GGA-PBEsol run on LiO [P-62m, hexagonal] finished: lowest ω_opt(Γ) (< 0 if imaginary) = 101.6 cm⁻¹, directionally averaged lattice thermal conductivity κL at 300 K = 6.585 W/mK, κph(300 K) perpendicular to the c axis = 5.654 W/mK, lattice thermal conductivity parallel to c (300 K) = 8.448 W/mK, orientation-averaged phonon thermal conductivity at 300 K for isotopically pure material = 6.609 W/mK
PET-OMAD-S (machine-learned potential) run on Al2AsSb [P3m1] finished: lowest ω_opt(Γ) (< 0 if imaginary) = 55.97 cm⁻¹
Stillinger-Weber (force field) run on Zn3S2Te [P63mc, hexagonal] finished: lowest ω_opt(Γ) (< 0 if imaginary) = 35.61 cm⁻¹
r2SCAN+rVV10 run on ZrMoSe2Te2 [P2/m] finished: lowest ω_opt(Γ) (< 0 if imaginary) = 77.83 cm⁻¹
GGA-PBEsol run on In4B2As3Sb3 [P3m1, trigonal] finished: lowest ω_opt(Γ) (< 0 if imaginary) = 20.42 cm⁻¹
GGA-PBEsol run on AgZn2InSe4 [I-42m], -3% biaxial strain in the (001) plane finished: lowest ω_opt(Γ) (< 0 if imaginary) = 41.80 cm⁻¹
GGA-PBEsol run on MgCu2SiS4 [I-42m, tetragonal], +2.25% equibiaxial strain in (001), other strain components zero finished: lowest ω_opt(Γ) (< 0 if imaginary) = 84.08 cm⁻¹, average high-frequency dielectric constant = 6.947, static refractive index n(0) averaged over directions = 2.636
r²SCAN run on chalcopyrite CuBSe2 [I-42d, tetragonal], +0.5% equibiaxial strain in (001) finished: lowest ω_opt(Γ) (< 0 if imaginary) = 77.00 cm⁻¹, average high-frequency dielectric constant = 8.820, static refractive index n(0) averaged over directions = 2.970